{"formula": "single In atom on free-standing ML h-BN with an N-rich 5-7 tilt grain boundary (N-N bonds, misorientation 21.8°)", "case": "as-landed position, atom supplied from below", "xc": "r²SCAN+rVV10", "Bader effective charge of In, positive for electron loss [e]": 0.07, "Hirshfeld spin population of In, N↑ − N↓ [μ_B]": 0.78, "total magnetic moment [μ_B]": 1, "d_min(In–N) [Å]": 2.85}
{"formula": "Si", "case": "divacancy (V2) (V_Si–V_Si), overall spin moment 1 μB when the defect charge is +1, 0 μB when it is 0", "xc": "HISS", "remark": "may be a broken-symmetry spin state; this method missed its lab check", "(+/0) thermodynamic transition level above the valence band edge [eV]": 0.29, "donor ionization energy (+/0) [eV]": 1.13}
{"formula": "the reaction CH3CO* → CH2CO* + H* on Si-terminated CoSi2(111)", "xc": "rev-vdW-DF2", "remark": "not checked against measurements", "ΔEr (each adsorbed species calculated separately) [eV]": 0.16}
{"formula": "tin-doped tetragonal HfO2 (P42/nmc) with 6.25% of cation sites taken by Sn and 1.56% of O sites empty without charge compensation", "case": "no applied stress, one SQS realization with cell contents Hf30Sn2O63", "xc": "HSE06 on r²SCAN+rVV10 geometries", "remark": "not checked against measurements; the tetragonal cell is distorted, and is tetragonal only on average", "calculated Eg (counting any defect levels) [eV]": 4.1}
{"formula": "gas-phase reaction MoCl5 + SiH(NH2)3 → MoHCl4 + SiCl(NH2)3", "case": "second reactant: a molecular model of a hydride on nitride; surface modeled: silicon nitride", "xc": "PW6B95-D3(BJ)//ωB97X-D3(BJ)", "remark": "not checked against measurements", "H(products) − H(reactants) at 298 K [kJ/mol]": -54.5}
{"formula": "amorphous ternary oxide containing gallium and zinc in a mole ratio of 2 to 1", "case": "O atom (bonded to 2 Ga and 1 Zn; 2.43 Å from the defect) at an O vacancy holding two H (charge 0; as two H on metals; the missing O was bonded to 3 Ga; nearest metals Ga at 1.6 Å, Ga at 2.2 Å, Ga at 3.1 Å, Zn at 3.2 Å and Ga at 3.3 Å)", "xc": "r2SCAN", "remark": "such values missed their lab check; a learned potential made the glass; the sign means little, as η is near 1", "¹⁷O C_Q [MHz]": -3.48, "asymmetry parameter η of the electric field gradient tensor": 0.98}
{"formula": "β-Si3N4(0001) (OH: 6.0 nm⁻², NH: 6.0 nm⁻²)", "case": "etch step (*N)2(*NH)Si(OH) + H2O(g) → (*N)(*NH)Si(OH)2 + *NH (H2O breaking the Si-N back bond (to *N)), in-plane cell area of 1.50 nm²", "xc": "r²SCAN+rVV10", "remark": "this method missed its lab check on barriers; the surface is metastable, as it has a lower form", "ΔE‡ relative to the adsorbed reactants [eV]": 1.97, "transition-state energy relative to the separated reactants [eV]": 1.33, "reverse barrier [eV]": 0.84}
{"formula": "aqueous oxidation of the Si-Si bond of Si(OSiH3)3-SiH3 (a cluster model of silicon under its native oxide) by H2O2", "case": "microsolvated by 3 additional H2O, etchant at 1 M, multistep oxidative route, not the lowest identified", "xc": "ωB97M-V/C-PCM//B3LYP-D4", "remark": "this method missed its lab check", "free energy of activation ΔG_act (25 °C, max. rise from reactants or any prior minimum) [kJ/mol]": 133.1}
{"formula": "amorphous SiO2 dried to 1.4 free OH per nm², with strained Si atoms exposed", "case": "tricarbonyl(trimethylenemethane)ruthenium adsorbed on a full inhibitor layer of aniline (bound by aniline → C6H6N* + H*; 1.4 per nm²), less one molecule per cell,, 1.45 nm² supercell, gas pressure 10 Pa", "xc": "transition-state theory on HSE06-D3(BJ)//r²SCAN+rVV10", "remark": "not checked against measurements; one patch of a glass that a learned potential made; the slab has a lower form; with estimated vibrations", "log10 of the equilibrium fractional coverage by the intact molecule at 250 °C, ignoring reactions": -7.4}
{"formula": "a-Al2O3 (7.2 OH/nm²)", "case": "reaction Mo(cht)(CO)3 → Mo(cht)(CO)2* + CO (Mo(cht)(CO)3 = tricarbonyl(cycloheptatriene)molybdenum) at a full inhibitor layer of (dimethylamino)trimethylsilane (bound by SiMe3(NMe2) + H* → SiC3H9* + C2H7N; 2.7 per nm²), 1.11 nm² supercell, gas pressure 10 Pa", "xc": "transition-state theory on rev-vdW-DF2//r²SCAN+rVV10", "remark": "not checked against measurements; a spectator ligand has slipped on or left its metal; one patch of a glass that a learned potential made; the slab has a lower form; with estimated vibrations", "log10 of the net rate per site in s⁻¹ at 150 °C, ignoring competing reactions": -24.7, "log10 of the net rate per site in s⁻¹ at 250 °C, ignoring competing reactions": -20.4, "log10 of the net rate per site in s⁻¹ at 350 °C, ignoring competing reactions": -17.5}
{"formula": "one Mg atom on unsupported monolayer h-BN with a hole formed by removing one N and its three neighbours, its 6 rim atoms replaced with O", "xc": "HSE06+rVV10 on r²SCAN+rVV10 geometries", "remark": "the same calculation in r2SCAN+rVV10 missed its lab check; the saddle is unconfirmed", "transition-state energy relative to the isolated atom, for passage through the sheet [eV]": 0.79, "saddle-point energy for permeation through the sheet, relative to an adatom on the pristine sheet [eV]": 0.95}
{"formula": "the gas-phase dissociation CF3CH2CF3 → CF3CH2CF2 + F", "case": "parent molecule: 1,1,1,3,3,3-hexafluoropropane", "xc": "CCSD(T)//ωB97X-D3(BJ)", "remark": "not checked against measurements", "bond strength (BDE, 0 K) [eV]": 5.38}
{"formula": "the Σ7 (111) twist grain boundary in fcc Cu", "xc": "RPBE", "remark": "not checked against measurements", "work of separation, W_sep [J m-2]": 1.90}
{"formula": "C6H6-covered Si-terminated C49-TiSi2(021) surface (cell axes a < c < b)", "case": "A = 1.36 nm²", "xc": "optB88-vdW//rev-vdW-DF2", "remark": "not checked against measurements", "average adsorption energy per adsorbate at a coverage of 0.7 nm⁻² (negative if bound) [eV]": -0.58, "average adsorption energy per adsorbate at a coverage of 1.5 nm⁻² (negative if bound) [eV]": -0.60, "average adsorption energy per adsorbate at a coverage of 2.2 nm⁻² (negative if bound) [eV]": -0.61, "average adsorption energy per adsorbate at a coverage of 2.9 nm⁻² (negative if bound) [eV]": -0.63}
{"formula": "a-InGaZnO4 (6.9 OH/nm²)", "case": "Si atom (bonded to 4 O, and to O of the surface) of intact adsorbed Si(OEt)4, areal coverage of 0.86 per square nanometer", "xc": "r²SCAN ΔSCF on r²SCAN+rVV10 geometries", "remark": "its lab check passed, but had no case like this; one small patch, and a learned potential made the glass; the surface is metastable, as it has a lower form; partly dissociated, with a bond stretched by over 18%; a bond of the surface opens", "Si 2p3/2 core-electron binding energy (CEBE) from the adsorbate-free substrate's vacuum level on a scale anchored to one measured line [eV]": 106.86}
{"formula": "Pt(001)/P4mm-PbTiO3(001)/Pt(001) junction in short circuit", "case": "17 cation planes thick, ending in TiO2, fcc Pt strained to fit the film, abrupt single-domain model, with Hf in place of all the outermost cations at its top interface, at the top electrode", "xc": "PBEsol with a finer k-mesh on r²SCAN+rVV10 geometries", "remark": "the same calculation in r2SCAN+rVV10 missed its lab check; a band edge may be pinned at the Fermi level; includes any change in the interface's bonding", "ΔφBn on switching P from pointing toward the electrode to pointing away from it [eV]": -0.96}
{"formula": "gaseous ReH3", "case": "name: rhenium trihydride", "xc": "PBE0-D3(BJ)//ωB97X-D3(BJ)", "remark": "a ground state's spin is unsure", "relative electronic energy of the triplet (quintet = 0) [eV]": 0.22}
{"formula": "dissociation step *Ru(C2H5)(CO) → *Ru(CO) + *C2H5 on the (10-15) facet of Ru", "xc": "r²SCAN+rVV10//rev-vdW-DF2", "remark": "the same calculation in rev-vdW-DF2 missed its lab check", "forward barrier Ea,fwd, referenced to the adsorbed reactant [eV]": 0.34}
{"formula": "SiO2 film on a relaxed Si0.25Ge0.75(001) substrate", "case": "O atom (bonded to 2 Si at 1.61 Å with an angle of 131°; 5.0 Å into the amorphous SiO2 from the interface) in a stack", "xc": "HSE06", "remark": "one small model of the interface; the alloy is an ordered stand-in", "net charge on O from ground-state IAO population analysis [e]": -0.93}
{"formula": "perovskite SrTiO3 with 3 Ba for Sr in 4 formula units", "case": "lowest arrangement found, (001) film clamped to the lattice of SrMoO3, space group Pm, pseudocubic axes a ≤ b", "xc": "PBEsol", "remark": "not checked against measurements; for one orientation of the dopants", "length of lattice vector a [Å]": 3.951, "b-axis length [Å]": 3.951, "cell length c [Å]": 3.985, "volume per formula unit [Å^3]": 62.20, "average bond angle at anions shared by neighboring octahedra [°]": 173.3, "largest absolute difference between a cell angle and 90° [°]": 0.1}
{"formula": "AlN", "case": "vacancy–H complex (V_N–H_i), charge +1, spin 1/2, about C1 symmetry, nucleus: Al with 1 H at 1.76 Å and 3 N at 1.84 to 1.88 Å, 3.37 Å from the atom with the most spin", "xc": "DD-PBE0 on HSE06 geometries", "remark": "this charge is never the stable one; the isotropic part lacks core polarization", "²⁷Al isotropic hyperfine coupling constant [MHz]": 21.1, "²⁷Al anisotropic hyperfine constant b (A∥ = a + 2b) [MHz]": 2.51}
{"formula": "a 4-atom Nb cluster on monolayer MoS2", "case": "lowest form found, unreacted with the surface", "xc": "PBEsol", "remark": "the same calculation in r2SCAN+rVV10 missed its lab check; rests on an intact structure that is metastable against reacting with the surface", "binding energy per atom relative to isolated adatoms (positive = bound) [eV]": 2.08, "energy required to detach a single atom from the cluster onto the bare surface as an isolated adatom [eV]": 2.63, "formation energy per atom relative to the bulk metal [eV]": 2.43, "fragmentation energy into adsorbed clusters of 2 and 2 atoms [eV]": 3.08}
{"formula": "LiRhGa2", "sg": "Fm-3m", "case": "r2SCAN structure", "xc": "r²SCAN + spin-orbit coupling + Boltzmann transport with a constant mean free path", "remark": "the same calculation in r2SCAN missed its lab check", "nH(295 K) from the magnitude of the mean Hall coefficient [×10²² cm⁻³]": 10.8, "μ_Hall/ℓ (T = 295 K, MFP ℓ in nm) [cm²/Vs]": 0.697}
{"formula": "wurtzite Al0.67Sc0.33N with Zn on 6.25% of the cation sites and compensating vacancies on 2.08% of the N sites", "case": "stress-free, one quasi-random Al29Sc16Zn3N47 cell, uniform polarization reversal through the layered hexagonal structure", "xc": "HSE06 on r²SCAN+rVV10 geometries", "remark": "not checked against measurements", "ferroelectric switching energy barrier [meV per formula unit]": 90.7}